DFT results

HSE12 predicts that InSc2YN (P4/mmm) (uniaxial strain ε = +1.5% along [110]) has a lowest zone-center optical phonon frequency (negative if imaginary) of 114.5 cm^-1. PET-OMat-S (machine-learned potential) predicts that Rh3TiSc2 (P4/mmm) has a C44 of 53.99 GPa, a Poisson's ratio from the Hill-averaged bulk and shear moduli of 0.370, a polycrystalline longitudinal elastic wave velocity v_l of 5.104 km s⁻¹, a speed of sound (shear waves, polycrystal) of 2.317 km s⁻¹ and an elastic Debye temperature θ_D of 306.9 K. HSE gives ZnCu3O4 (Pmm2) a magnetic moment per atom of 0.38 μB per atom. rMS-RPBEl gives AlFeMn (P4/nmm) (remark: doubtful) a heat of formation of -0.17 eV atom⁻¹. WC gives BiIn (P4/nmm) (biaxial ε_∥ = +2.4%, (001) plane) a ⟨v_F⟩ of 6.836 10⁵ m/s. r²SCAN gives SiGe7 (R3) a theoretical density of 5.373 g/cm3, an average nearest-neighbor distance of 2.412 Å, a lattice parameter a of 9.779 Å, a cell length c of 6.006 Å and an average Si-site bond length (4 nearest neighbors) of 2.436 Å. SevenNet-l3i5+D3(BJ) (machine-learned potential) predicts that Al3B3As4Sb2 (P3m1) (+1.5% biaxial strain in the (0001) plane, other dimensions held) (remark: without LO-TO splitting) has a top zone-centre optical mode of 677 cm^-1. r²SCAN gives MgLi2I4 (Cmmm) (remark: doubtful: two programs disagree under PBEsol; without LO-TO splitting) a top zone-centre optical mode of 290 cm^-1. GGA-PBEsol predicts that ordered In0.8Ga0.2As0.2Sb0.8 (Imm2) (under 4.5 GPa pressure) has a calculated VBM–CBM gap of 0.00 eV. r²SCAN predicts that HfCaSi2O7 (C2) has a heat of formation of -3.37 eV atom⁻¹. LDA gives BaSrCl4 (R-3m) an electron effective mass of 0.38 mₑ. GGA-PBEsol predicts that ordered Mg0.2Cd0.2Hg0.6O (P1) has an arithmetic mean of the Voigt and Reuss shear moduli of 17.80 GPa, a modulus of elasticity (Hill average) of 49.77 GPa, a highest zone-center phonon frequency of the computed cell of 570.4 cm^-1, a Poisson's ratio from the Hill-averaged bulk and shear moduli of 0.398, a polycrystalline longitudinal elastic wave velocity v_l of 3.479 km s⁻¹ and a speed of sound (shear waves, polycrystal) of 1.431 km s⁻¹.